Relaxed structures from a DFT study of B substituting for Si at the Σ3 (112)[1-10] symmetric tilt grain boundary in diamond-cubic Si

They can include metastable forms and reference structures, such as a clean host or a free molecule. Learned potentials proposed many of the starting structures, and made any amorphous part.

A periodic cell (BSi223, charge -1), relaxed in r2SCAN:
224
Lattice="11.549 9.4297 0 -3.8497 9.4297 0 0 0 31.8957" pbc="T T T"
Si 0.859 10.247 0.08
Si 4.922 10.25 0.083
Si 8.558 10.246 0.08
Si -2.777 10.25 0.083
Si 2.888 11.468 0.443
Si 10.588 11.469 0.443
Si -0.958 11.706 0.495
Si 6.741 11.705 0.495
Si 0.895 6.321 1.679
Si 4.881 6.321 1.675
Si -2.186 8.619 1.724
Si 0.269 8.621 1.733
Si 5.513 8.618 1.723
Si 7.968 8.62 1.732
Si 4.744 15.75 1.679
Si 8.73 15.752 1.675
Si -0.965 2.996 2.674
Si 2.891 3.182 2.696
Si 2.89 5.582 2.741
Si 2.885 12.425 2.675
Si 6.74 12.611 2.695
Si 6.739 15.011 2.74
Si -0.964 5.378 2.78
Si 2.885 14.807 2.781
Si 0.989 2.339 3.82
Si 0.937 11.769 3.835
Si 4.839 11.768 3.82
Si 8.635 11.767 3.833
Si -2.81 9.412 3.869
Si 0.879 9.411 3.893
Si 4.89 9.412 3.869
Si 8.578 9.41 3.892
Si 2.896 8.64 4.917
Si 6.745 18.068 4.915
Si -0.968 6.226 4.999
Si 6.733 6.226 5
Si 2.891 6.282 4.987
Si 6.739 15.71 4.985
Si -0.978 8.597 5.091
Si 6.722 8.597 5.091
Si 0.965 3.122 6.034
Si 4.817 12.552 6.033
Si 0.971 5.476 6.099
Si 4.803 5.477 6.12
Si 0.959 12.55 6.055
Si 8.656 12.546 6.053
Si 4.821 14.905 6.101
Si 8.65 14.902 6.115
Si -0.955 2.343 7.145
Si 2.898 11.777 7.146
Si 2.909 9.415 7.185
Si 10.605 9.411 7.184
Si -0.972 11.759 7.152
Si 6.726 11.758 7.154
Si -0.984 9.397 7.295
Si 6.717 9.397 7.295
Si 0.968 6.261 8.323
Si 0.985 8.613 8.308
Si 8.684 8.611 8.311
Si 4.819 15.69 8.326
Si 8.651 15.677 8.348
Si 4.81 6.257 8.354
Si -2.911 8.598 8.41
Si 4.79 8.61 8.418
Si -0.952 3.127 9.356
Si 2.873 3.128 9.358
Si 2.906 12.566 9.356
Si 6.722 12.555 9.361
Si -0.954 5.496 9.459
Si 2.877 5.495 9.471
Si 2.901 14.933 9.473
Si 6.724 14.919 9.48
Si 0.96 2.27 10.426
Si 0.968 11.747 10.382
Si 8.661 11.737 10.39
Si 0.979 9.403 10.518
Si 8.678 9.395 10.523
Si 4.811 11.726 10.453
Si -2.902 9.367 10.677
Si 4.807 9.388 10.686
Si -0.936 6.293 11.704
Si 2.854 6.304 11.713
Si 6.785 6.306 11.721
Si 6.695 15.723 11.725
Si -0.886 8.661 11.77
Si 2.817 8.673 11.799
Si 6.814 8.672 11.787
Si 10.513 8.657 11.807
Si 0.969 12.636 12.51
Si 8.655 12.602 12.529
Si 0.952 2.997 12.614
Si 4.819 12.478 12.642
Si 0.958 5.359 12.743
Si 4.815 5.525 12.726
Si 8.659 14.928 12.728
Si 4.813 14.842 12.842
Si 2.964 2.435 13.722
Si 10.508 11.824 13.746
Si 2.819 11.896 13.75
Si 6.801 11.858 13.771
Si -0.271 9.577 13.932
Si 2.2 9.597 13.946
Si 7.426 9.547 13.971
Si 9.88 9.528 13.973
Si 0.956 5.277 15.079
Si 4.809 5.437 15.077
Si 8.661 14.851 15.078
Si 4.812 14.92 15.216
Si -1.01 4.021 15.477
Si 2.932 4.035 15.476
Si 2.879 13.529 15.483
Si 6.738 13.514 15.486
Si -0.895 8.606 16.031
Si 2.809 8.609 16.035
Si 7.048 8.421 16.073
Si 10.268 8.413 16.072
B 8.656 7.141 16.433
Si 0.957 7.169 16.433
Si -2.956 7.388 16.383
Si 4.876 7.4 16.386
Si -1.035 3.067 17.613
Si 2.954 3.107 17.627
Si 7.438 10.206 17.648
Si 9.874 10.195 17.643
Si 6.795 12.514 17.606
Si 2.825 12.551 17.612
Si -0.27 10.239 17.664
Si 2.188 10.253 17.652
Si 4.81 15.776 18.382
Si 0.955 6.244 18.625
Si 4.82 6.436 18.605
Si 4.816 13.346 18.633
Si 8.655 15.846 18.601
Si 0.95 3.841 18.668
Si 4.816 4.056 18.713
Si 8.658 13.46 18.703
Si 2.861 7.093 19.738
Si 6.805 7.086 19.701
Si 6.67 16.506 19.689
Si -0.945 7.086 19.752
Si -0.882 9.445 19.821
Si 6.819 9.443 19.809
Si 10.507 9.432 19.792
Si 2.809 9.452 19.794
Si 0.948 0.788 20.835
Si 4.808 10.242 20.818
Si 0.957 3.146 20.913
Si 0.967 12.635 20.926
Si 4.808 12.608 20.875
Si 8.663 12.624 20.921
Si 0.976 10.264 21.014
Si 8.675 10.254 21.009
Si 6.756 6.319 21.933
Si 6.716 15.737 21.915
Si -0.958 3.956 22.034
Si 2.877 3.958 22.021
Si -0.961 6.312 21.971
Si 2.883 6.312 21.95
Si 2.903 13.395 22.027
Si 6.723 13.387 22.013
Si 4.815 7.096 23.034
Si 8.637 16.515 23.041
Si 0.97 7.103 23.067
Si 8.671 7.1 23.06
Si -2.91 9.447 23.101
Si 4.792 9.461 23.087
Si 0.981 9.464 23.216
Si 8.68 9.461 23.213
Si 2.879 3.171 24.244
Si -0.988 10.249 24.228
Si 6.713 10.251 24.224
Si 6.727 12.602 24.238
Si -0.959 3.182 24.265
Si 2.911 10.264 24.322
Si 10.606 10.26 24.326
Si 2.895 12.615 24.258
Si 0.976 6.308 25.273
Si 4.801 6.309 25.251
Si 4.825 15.736 25.267
Si 8.639 15.733 25.256
Si 0.97 3.941 25.39
Si 4.803 3.939 25.373
Si 4.821 13.371 25.388
Si 8.648 13.365 25.376
Si -0.971 7.118 26.293
Si 6.734 7.119 26.295
Si 2.893 7.159 26.34
Si 6.736 16.587 26.345
Si -0.981 9.461 26.438
Si 6.718 9.462 26.436
Si 2.897 9.493 26.589
Si 10.595 9.491 26.593
Si 0.993 3.135 27.632
Si 0.93 12.567 27.62
Si 4.843 12.565 27.631
Si 8.627 12.565 27.623
Si -2.819 10.2 27.719
Si 0.886 10.2 27.69
Si 4.881 10.2 27.718
Si 8.583 10.199 27.691
Si -0.966 6.237 28.425
Si 6.735 6.237 28.427
Si 2.89 6.426 28.529
Si 6.737 15.856 28.533
Si -0.965 3.917 28.652
Si 2.889 4.066 28.673
Si 2.885 13.347 28.652
Si 6.737 13.495 28.674
Si -2.81 7 29.659
Si 0.885 6.999 29.651
Si 4.89 6.999 29.659
Si 4.734 16.428 29.656
Si -2.192 9.289 29.868
Si 0.273 9.29 29.857
Si 5.506 9.289 29.867
Si 7.971 9.29 29.858
Si -0.962 3.998 31.004
Si 2.889 4.151 31.013
Si 2.887 13.427 31.004
Si 6.738 13.58 31.014
Si 0.917 5.402 31.415
Si 4.859 5.4 31.416
Si 4.766 14.83 31.417
Si 8.708 14.83 31.417

A periodic cell (BSi223, charge -1), relaxed in r2SCAN:
224
Lattice="11.549 9.4297 0 -3.8497 9.4297 0 0 0 31.8957" pbc="T T T"
Si 0.859 10.244 0.09
Si 4.921 10.249 0.091
Si 8.558 10.245 0.089
Si -2.777 10.25 0.095
Si 2.888 11.466 0.453
Si 10.585 11.467 0.455
Si -0.955 11.704 0.508
Si 6.741 11.703 0.504
Si 0.896 6.318 1.689
Si 4.881 6.319 1.682
Si -2.186 8.615 1.731
Si 0.269 8.618 1.743
Si 5.513 8.615 1.729
Si 7.967 8.617 1.74
Si 4.744 15.748 1.687
Si 8.729 15.749 1.682
Si -0.97 2.992 2.688
Si 2.896 3.179 2.711
Si 2.891 5.579 2.748
Si 2.885 12.422 2.685
Si 6.739 12.608 2.705
Si 6.739 15.008 2.747
Si -0.965 5.374 2.786
Si 2.884 14.804 2.788
Si 0.989 2.334 3.825
Si 4.838 11.764 3.829
Si -2.811 9.408 3.876
Si 0.88 9.409 3.904
Si 4.889 9.408 3.874
Si 8.577 9.407 3.9
Si 0.942 11.767 3.856
Si 8.629 11.764 3.852
Si 2.897 8.636 4.923
Si 6.744 18.064 4.922
Si -0.969 6.22 5.003
Si 6.732 6.222 5.006
Si 2.893 6.278 4.992
Si 6.738 15.706 4.991
Si -0.98 8.591 5.098
Si 6.72 8.594 5.097
Si 0.966 3.117 6.037
Si 4.816 12.545 6.043
Si 0.971 5.47 6.1
Si 4.803 5.476 6.129
Si 0.972 12.547 6.083
Si 8.641 12.539 6.078
Si 4.82 14.899 6.105
Si 8.65 14.896 6.118
Si -0.955 2.338 7.146
Si 2.914 9.411 7.19
Si 10.604 9.406 7.19
Si -0.972 11.752 7.153
Si 2.915 11.771 7.183
Si 6.707 11.754 7.191
Si -0.984 9.391 7.301
Si 6.712 9.393 7.3
Si 0.969 6.257 8.322
Si 0.989 8.607 8.306
Si 8.68 8.601 8.309
Si 4.817 15.68 8.328
Si 8.651 15.672 8.347
Si 4.81 6.26 8.359
Si -2.912 8.591 8.416
Si 4.791 8.619 8.433
Si -0.952 3.122 9.355
Si 2.871 3.113 9.359
Si 2.956 12.539 9.408
Si 6.672 12.538 9.411
Si -0.952 5.492 9.454
Si 2.877 5.482 9.465
Si 2.895 14.909 9.462
Si 6.727 14.905 9.471
Si 0.954 2.257 10.426
Si 0.975 11.745 10.37
Si 8.653 11.742 10.371
Si 0.99 9.402 10.512
Si 8.665 9.397 10.515
Si -2.912 9.35 10.69
Si 4.816 9.412 10.697
Si 4.815 11.78 10.687
Si 6.817 6.246 11.711
Si -0.935 6.298 11.697
Si 2.861 6.294 11.701
Si 6.652 15.677 11.72
Si 6.814 8.623 11.769
Si 10.481 8.627 11.8
Si -0.875 8.665 11.765
Si 2.835 8.657 11.784
Si 1.033 12.612 12.504
Si 8.589 12.616 12.502
Si 0.959 3.004 12.605
B 4.811 12.45 12.597
Si 0.962 5.363 12.729
Si 4.827 5.503 12.696
Si 4.808 14.532 12.692
Si 8.647 14.937 12.693
Si 3.036 11.927 13.58
Si 6.586 11.928 13.577
Si 2.994 2.446 13.707
Si 10.474 11.875 13.707
Si -0.222 9.598 13.913
Si 9.837 9.599 13.92
Si 2.26 9.654 13.898
Si 7.357 9.654 13.888
Si 4.831 5.426 15.046
Si 4.808 14.712 15.034
Si 8.638 14.855 15.043
Si 0.96 5.281 15.064
Si 2.864 13.441 15.424
Si 6.754 13.441 15.424
Si -1.019 4.045 15.461
Si 2.941 4.043 15.462
Si -0.853 8.62 16.008
Si 2.789 8.626 15.999
Si 6.83 8.637 15.997
Si 10.462 8.626 16.011
Si 0.968 7.171 16.418
Si 8.644 7.168 16.392
Si -2.897 7.403 16.355
Si 4.816 7.398 16.369
Si -1.036 3.116 17.609
Si 2.956 3.113 17.613
Si 2.818 12.538 17.585
Si 6.801 12.544 17.59
Si -0.266 10.244 17.662
Si 2.191 10.243 17.651
Si 7.423 10.247 17.662
Si 9.879 10.25 17.655
Si 0.962 6.258 18.618
Si 4.814 6.439 18.597
Si 4.802 15.686 18.597
Si 8.66 15.876 18.59
Si 0.959 3.857 18.666
Si 4.82 4.057 18.701
Si 4.807 13.283 18.651
Si 8.653 13.493 18.699
Si 2.862 7.096 19.745
Si 6.702 16.527 19.733
Si -0.939 7.099 19.752
Si 6.764 7.096 19.752
Si -0.88 9.455 19.819
Si 2.808 9.451 19.797
Si 6.818 9.453 19.818
Si 10.504 9.453 19.796
Si 0.952 0.797 20.839
Si 4.803 10.228 20.839
Si 0.957 3.156 20.91
Si 0.968 12.64 20.92
Si 4.807 12.587 20.901
Si 8.661 12.643 20.918
Si 0.977 10.269 21.016
Si 8.673 10.271 21.015
Si 6.729 15.744 21.948
Si -0.957 3.964 22.035
Si 2.879 3.959 22.023
Si -0.96 6.32 21.972
Si 2.882 6.312 21.957
Si 6.741 6.319 21.972
Si 2.898 13.393 22.036
Si 6.724 13.391 22.021
Si 0.971 7.107 23.073
Si 4.802 7.091 23.065
Si 8.671 7.109 23.072
Si -2.909 9.454 23.107
Si 4.79 9.454 23.107
Si 8.648 16.521 23.062
Si 0.981 9.468 23.22
Si 8.68 9.47 23.219
Si 2.88 3.174 24.248
Si -0.987 10.252 24.235
Si 6.712 10.253 24.235
Si 6.728 12.605 24.246
Si -0.959 3.187 24.268
Si 2.908 10.265 24.334
Si 10.607 10.265 24.333
Si 2.892 12.616 24.268
Si 0.975 6.31 25.279
Si 4.795 6.306 25.275
Si 4.826 15.741 25.278
Si 8.644 15.736 25.273
Si 0.97 3.944 25.394
Si 4.801 3.937 25.385
Si 4.82 13.374 25.395
Si 8.649 13.367 25.385
Si -0.968 7.119 26.306
Si 6.733 7.12 26.306
Si 2.887 7.16 26.356
Si -0.981 9.463 26.446
Si 6.719 9.464 26.445
Si 6.737 16.59 26.356
Si 2.895 9.493 26.601
Si 10.595 9.494 26.6
Si 0.993 3.137 27.638
Si 0.929 12.565 27.632
Si 4.843 12.566 27.638
Si 8.628 12.566 27.632
Si -2.818 10.201 27.727
Si 0.884 10.199 27.702
Si 4.881 10.201 27.726
Si 8.584 10.2 27.701
Si -0.965 6.237 28.438
Si 6.735 6.237 28.437
Si 2.887 6.426 28.543
Si 6.737 15.856 28.543
Si -0.965 3.917 28.661
Si 2.887 4.065 28.683
Si 2.885 13.346 28.66
Si 6.737 13.496 28.682
Si -2.81 7 29.668
Si 0.884 6.998 29.666
Si 4.889 6.999 29.667
Si 4.734 16.428 29.666
Si -2.194 9.29 29.878
Si 0.272 9.289 29.869
Si 5.506 9.289 29.876
Si 7.971 9.29 29.867
Si -0.962 3.996 31.014
Si 2.888 4.148 31.023
Si 2.887 13.425 31.013
Si 6.737 13.578 31.022
Si 0.917 5.399 31.426
Si 4.859 5.398 31.424
Si 4.766 14.829 31.425
Si 8.708 14.828 31.424

A periodic cell (BSi223, charge -1), relaxed in r2SCAN:
224
Lattice="11.549 9.4297 0 -3.8497 9.4297 0 0 0 31.8957" pbc="T T T"
Si -2.776 10.248 0.076
Si 0.859 10.244 0.073
Si 4.922 10.248 0.076
Si 8.558 10.245 0.074
Si 2.888 11.466 0.437
Si 10.588 11.467 0.437
Si -0.957 11.704 0.486
Si 6.741 11.703 0.488
Si 0.897 6.319 1.671
Si 4.882 6.32 1.669
Si -2.186 8.617 1.718
Si 0.27 8.619 1.726
Si 5.513 8.617 1.717
Si 7.969 8.619 1.727
Si 4.745 15.749 1.673
Si 8.731 15.75 1.668
Si -0.963 2.994 2.667
Si 2.892 3.181 2.687
Si 2.891 5.581 2.733
Si 2.886 12.424 2.667
Si 6.741 12.61 2.688
Si 6.74 15.01 2.734
Si -0.963 5.376 2.773
Si 2.886 14.805 2.774
Si 0.991 2.338 3.812
Si 0.937 11.767 3.826
Si 4.84 11.767 3.813
Si 8.637 11.766 3.826
Si -2.807 9.411 3.864
Si 0.88 9.409 3.885
Si 4.892 9.411 3.863
Si 8.58 9.409 3.886
Si 2.896 8.639 4.909
Si 6.747 18.068 4.909
Si -0.965 6.224 4.992
Si 6.734 6.224 4.992
Si 2.892 6.28 4.979
Si 6.741 15.71 4.979
Si -0.976 8.596 5.085
Si 6.723 8.596 5.085
Si 0.969 3.122 6.026
Si 0.959 12.546 6.046
Si 8.659 12.545 6.046
Si 4.817 12.551 6.026
Si 0.973 5.476 6.096
Si 4.804 5.472 6.109
Si 4.822 14.905 6.095
Si 8.653 14.901 6.108
Si -0.951 2.344 7.137
Si -0.971 11.757 7.145
Si 2.898 11.774 7.137
Si 6.728 11.757 7.145
Si 2.909 9.412 7.177
Si 10.609 9.411 7.177
Si -0.981 9.395 7.29
Si 6.718 9.396 7.289
Si 4.809 6.25 8.342
Si 0.971 6.262 8.321
Si 0.988 8.614 8.307
Si 8.687 8.612 8.303
Si 4.819 15.69 8.32
Si 8.656 15.678 8.341
Si -2.908 8.599 8.405
Si 4.79 8.601 8.404
Si -0.945 3.129 9.348
Si 2.904 12.561 9.348
Si 2.875 3.125 9.352
Si 6.723 12.555 9.351
Si -0.951 5.499 9.457
Si 2.881 5.491 9.469
Si 2.899 14.929 9.461
Si 6.727 14.921 9.469
Si 0.963 2.273 10.427
Si 0.968 11.749 10.381
Si 4.811 11.709 10.43
Si 8.666 11.744 10.376
Si 0.983 9.404 10.518
Si 8.681 9.4 10.513
Si -2.896 9.37 10.673
Si 4.803 9.374 10.67
Si -0.93 6.3 11.704
Si 2.861 6.298 11.713
Si 6.771 6.302 11.709
Si 6.702 15.727 11.713
Si -0.882 8.666 11.773
Si 2.819 8.664 11.799
Si 6.815 8.667 11.765
Si 10.516 8.663 11.798
Si 0.968 12.634 12.513
Si 8.664 12.627 12.506
Si 0.963 3.005 12.614
Si 4.811 12.447 12.617
Si 0.963 5.366 12.749
Si 4.818 5.525 12.747
Si 8.662 14.945 12.73
Si 4.811 14.807 12.773
Si 2.97 2.438 13.736
Si 2.811 11.862 13.74
Si 6.815 11.868 13.732
Si 10.508 11.858 13.735
Si -0.265 9.575 13.939
Si 7.421 9.578 13.928
Si 2.206 9.569 13.955
Si 9.884 9.568 13.951
Si 0.96 5.288 15.087
Si 4.819 5.449 15.104
Si 4.807 14.72 15.119
Si 8.653 14.863 15.082
Si -1.011 4.036 15.485
Si 2.937 4.044 15.49
Si 2.839 13.459 15.498
Si 6.776 13.453 15.504
Si 6.835 8.625 16.035
Si -0.863 8.622 16.052
Si 2.8 8.602 16.067
Si 10.448 8.597 16.065
Si -2.901 7.399 16.405
Si 0.962 7.167 16.457
Si 8.619 7.155 16.522
Si 4.842 7.39 16.475
Si -1.037 3.106 17.634
Si 2.978 3.144 17.652
Si 2.193 10.245 17.687
Si 7.397 10.209 17.734
Si 9.861 10.245 17.686
Si -0.259 10.264 17.69
Si 2.822 12.54 17.652
Si 6.772 12.535 17.668
Si 8.629 15.86 18.628
Si 0.961 3.854 18.685
Si 4.842 4.111 18.744
Si 0.99 6.253 18.651
Si 4.783 13.355 18.709
Si 8.65 13.479 18.727
Si 5.034 6.51 18.765
Si 4.587 15.782 18.779
Si 2.933 7.084 19.747
Si 6.643 16.517 19.748
Si -0.94 7.091 19.762
B 6.758 7.1 19.776
Si 6.812 9.182 19.828
Si -0.881 9.449 19.836
Si 2.819 9.436 19.825
Si 10.499 9.44 19.822
Si 0.949 0.791 20.847
Si 4.849 10.177 20.819
Si 0.96 3.147 20.925
Si 4.81 12.546 20.911
Si 0.979 12.633 20.934
Si 8.64 12.592 20.927
Si 8.62 10.207 20.997
Si 0.979 10.263 21.024
Si 6.746 6.393 21.726
Si -0.971 3.938 22.031
Si 2.885 3.961 22.025
Si -0.966 6.3 21.976
Si 2.891 6.315 21.961
Si 2.91 13.445 22.001
Si 6.717 13.384 22.021
Si 6.721 15.74 21.958
Si 4.853 7.075 23.005
Si 8.622 7.092 23.015
Si 0.97 7.095 23.066
Si -2.909 9.444 23.111
Si 4.79 9.435 23.092
Si 8.645 16.512 23.061
Si 8.678 9.449 23.211
Si 0.979 9.458 23.221
Si 2.882 3.17 24.245
Si -0.987 10.249 24.231
Si 6.71 10.242 24.221
Si 2.893 12.635 24.232
Si 6.725 12.594 24.242
Si -0.961 3.176 24.266
Si 2.913 10.276 24.308
Si 10.6 10.255 24.325
Si 4.813 6.304 25.229
Si 4.808 15.736 25.234
Si 0.976 6.305 25.272
Si 8.643 15.728 25.269
Si 0.97 3.939 25.386
Si 4.808 3.938 25.369
Si 4.815 13.372 25.38
Si 8.646 13.36 25.377
Si -0.967 7.116 26.296
Si 6.733 7.114 26.291
Si 2.902 7.162 26.319
Si 6.722 16.583 26.326
Si -0.981 9.459 26.439
Si 6.718 9.458 26.433
Si 2.897 9.498 26.576
Si 10.592 9.485 26.589
Si 0.993 3.132 27.628
Si 0.932 12.564 27.615
Si 4.841 12.564 27.623
Si 8.627 12.56 27.622
Si -2.821 10.196 27.715
Si 0.888 10.198 27.686
Si 4.88 10.199 27.71
Si 8.583 10.195 27.688
Si -0.964 6.235 28.426
Si 6.735 6.234 28.422
Si 2.894 6.428 28.512
Si 6.731 15.853 28.518
Si -0.965 3.915 28.648
Si 2.886 13.345 28.648
Si 2.89 4.066 28.663
Si 6.734 13.493 28.667
Si -2.815 6.998 29.649
Si 0.891 6.997 29.644
Si 4.889 6.998 29.651
Si 4.733 16.426 29.651
Si -2.192 9.285 29.862
Si 0.274 9.287 29.851
Si 5.505 9.288 29.86
Si 7.97 9.287 29.853
Si -0.961 3.999 30.999
Si 2.89 4.15 31.004
Si 2.887 13.426 30.999
Si 6.737 13.579 31.007
Si 0.92 5.401 31.408
Si 4.859 5.399 31.409
Si 4.766 14.828 31.412
Si 8.706 14.829 31.408

A periodic cell (BSi223, charge -1), relaxed in r2SCAN:
224
Lattice="11.549 9.4297 0 -3.8497 9.4297 0 0 0 31.8957" pbc="T T T"
Si -2.778 10.246 0.072
Si 0.857 10.242 0.072
Si 4.921 10.246 0.077
Si 8.556 10.243 0.071
Si 2.887 11.464 0.437
Si 10.587 11.464 0.435
Si -0.959 11.7 0.488
Si 6.741 11.701 0.489
Si 0.895 6.317 1.674
Si 4.881 6.318 1.671
Si -2.186 8.615 1.716
Si 0.27 8.616 1.726
Si 5.513 8.615 1.718
Si 7.968 8.617 1.725
Si 4.745 15.747 1.675
Si 8.732 15.748 1.67
Si -0.963 2.992 2.666
Si 2.892 3.178 2.688
Si 2.89 5.578 2.735
Si 2.886 12.422 2.667
Si 6.741 12.608 2.689
Si 6.74 15.008 2.734
Si -0.963 5.373 2.776
Si 2.886 14.803 2.775
Si 0.99 2.336 3.812
Si 0.937 11.764 3.826
Si 4.84 11.765 3.812
Si 8.637 11.764 3.826
Si -2.806 9.409 3.863
Si 0.881 9.407 3.885
Si 4.892 9.409 3.864
Si 8.58 9.407 3.885
Si 2.897 8.636 4.91
Si 6.747 18.066 4.909
Si -0.965 6.222 4.994
Si 6.734 6.223 4.993
Si 2.892 6.278 4.979
Si 6.742 15.708 4.979
Si -0.974 8.594 5.087
Si 6.723 8.594 5.085
Si 0.97 3.12 6.026
Si 0.96 12.543 6.045
Si 4.818 12.55 6.025
Si 8.659 12.544 6.045
Si 0.974 5.474 6.096
Si 4.804 5.47 6.108
Si 4.823 14.903 6.094
Si 8.654 14.9 6.109
Si -0.95 2.342 7.136
Si -0.97 11.756 7.146
Si 2.899 11.772 7.137
Si 6.729 11.755 7.144
Si 2.91 9.41 7.179
Si 10.611 9.41 7.177
Si -0.977 9.394 7.292
Si 6.718 9.394 7.29
Si 4.809 6.248 8.34
Si 0.974 6.26 8.321
Si 0.991 8.611 8.312
Si 8.688 8.611 8.302
Si 4.821 15.689 8.318
Si 8.659 15.677 8.341
Si -2.906 8.599 8.405
Si 4.791 8.598 8.407
Si -0.942 3.129 9.346
Si 2.906 12.558 9.346
Si 6.724 12.553 9.35
Si 2.877 3.124 9.352
Si -0.948 5.498 9.457
Si 2.882 5.491 9.471
Si 2.9 14.927 9.456
Si 6.729 14.92 9.467
Si 0.965 2.274 10.426
Si 0.97 11.743 10.378
Si 4.813 11.702 10.425
Si 8.668 11.745 10.374
Si 0.989 9.4 10.526
Si 8.682 9.401 10.512
Si -2.89 9.37 10.672
Si 4.802 9.369 10.676
Si -0.923 6.301 11.702
Si 2.863 6.3 11.715
Si 6.771 6.3 11.702
Si 6.705 15.728 11.711
Si -0.878 8.667 11.777
Si 2.822 8.666 11.821
Si 6.818 8.666 11.767
Si 10.519 8.665 11.793
Si 0.968 12.628 12.507
Si 8.666 12.632 12.502
Si 0.967 3.01 12.612
Si 4.811 12.438 12.611
Si 4.819 5.515 12.737
Si 8.667 14.95 12.725
Si 0.968 5.37 12.754
Si 4.809 14.796 12.753
Si 2.97 2.436 13.733
Si 2.811 11.864 13.737
Si 6.818 11.87 13.728
Si 10.512 11.871 13.733
Si -0.264 9.578 13.945
Si 7.429 9.578 13.931
Si 9.894 9.581 13.94
Si 2.201 9.581 13.984
Si 0.973 5.293 15.093
Si 4.821 5.43 15.091
Si 4.802 14.706 15.093
Si 8.665 14.878 15.076
Si -1.003 4.047 15.485
Si 2.938 4.03 15.495
Si 2.839 13.438 15.512
Si 6.785 13.473 15.484
Si 6.835 8.617 16.04
Si 10.479 8.619 16.047
Si -0.838 8.629 16.063
Si 2.788 8.65 16.12
Si -2.877 7.412 16.404
Si 4.807 7.399 16.411
Si 0.975 7.17 16.468
Si 8.656 7.165 16.452
Si -1.019 3.13 17.641
Si 6.792 12.545 17.636
Si 2.974 3.103 17.651
Si -0.21 10.24 17.72
Si 7.419 10.246 17.69
Si 9.88 10.26 17.678
Si 2.807 12.505 17.672
Si 2.265 10.17 17.928
Si 4.797 15.688 18.648
Si 8.661 15.871 18.625
Si 0.984 3.887 18.695
Si 4.809 4.091 18.745
Si 1.007 6.304 18.68
Si 4.763 6.486 18.656
Si 4.795 13.292 18.692
Si 8.656 13.491 18.724
Si -0.934 7.101 19.768
Si 6.745 7.113 19.764
Si 2.851 7.37 19.773
B 2.786 9.451 19.824
Si 6.722 9.468 19.834
Si 10.495 9.455 19.819
Si 6.701 16.53 19.757
Si -0.84 9.45 19.861
Si 4.558 10.143 20.723
Si 0.966 0.794 20.848
Si 0.962 3.151 20.924
Si 1.172 10.173 20.902
Si 4.769 12.513 20.907
Si 0.981 12.57 20.918
Si 8.653 12.632 20.937
Si 8.624 10.263 21.008
Si 2.887 6.337 21.905
Si -0.958 3.959 22.04
Si 2.898 3.964 21.993
Si -0.957 6.313 21.982
Si 6.724 6.316 21.977
Si 2.885 13.389 22.028
Si 6.692 13.355 22.012
Si 6.714 15.717 21.958
Si 4.755 9.455 23.04
Si 0.985 7.1 23.066
Si 4.784 7.094 23.062
Si 8.657 7.102 23.069
Si -2.914 9.444 23.106
Si 8.641 16.507 23.059
Si 1.005 9.466 23.153
Si 8.664 9.464 23.212
Si 2.879 3.178 24.222
Si 6.678 10.242 24.197
Si -0.966 10.251 24.186
Si 6.72 12.592 24.241
Si -0.962 3.179 24.268
Si 2.903 10.252 24.317
Si 10.598 10.259 24.321
Si 2.885 12.604 24.258
Si 0.975 6.303 25.269
Si 4.789 6.299 25.267
Si 4.818 15.733 25.273
Si 8.64 15.728 25.27
Si 0.973 3.938 25.382
Si 4.797 3.932 25.373
Si 4.811 13.366 25.385
Si 8.642 13.359 25.375
Si -0.967 7.118 26.29
Si 6.725 7.116 26.297
Si 2.884 7.155 26.347
Si 6.731 16.584 26.346
Si -0.972 9.465 26.408
Si 6.703 9.46 26.417
Si 2.892 9.489 26.585
Si 10.589 9.488 26.586
Si 0.993 3.131 27.624
Si 0.926 12.56 27.619
Si 4.838 12.561 27.628
Si 8.624 12.56 27.621
Si -2.814 10.196 27.698
Si 0.883 10.195 27.684
Si 4.875 10.196 27.712
Si 8.573 10.195 27.677
Si -0.966 6.236 28.423
Si 6.732 6.235 28.428
Si 2.885 6.422 28.532
Si 6.734 15.852 28.532
Si -0.966 3.914 28.643
Si 2.881 13.344 28.648
Si 2.885 4.061 28.67
Si 6.733 13.492 28.67
Si -2.812 6.997 29.655
Si 0.882 6.994 29.654
Si 4.886 6.996 29.659
Si 4.731 16.425 29.655
Si 0.27 9.286 29.849
Si 7.967 9.286 29.848
Si -2.194 9.286 29.854
Si 5.503 9.285 29.861
Si -0.964 3.994 30.997
Si 2.886 4.147 31.009
Si 2.885 13.424 31
Si 6.736 13.578 31.009
Si 0.915 5.396 31.413
Si 4.857 5.395 31.414
Si 4.764 14.826 31.414
Si 8.707 14.826 31.411
